When Na2In3Br2Cl3 [Cm] is calculated with mBEEF (remark: doubtful: it includes the strain energy of another functional's geometry), the alloy formation enthalpy from the C2/m parent compounds Na2In3Br5 and Na2In3Cl5 is -0.916 meV/atom.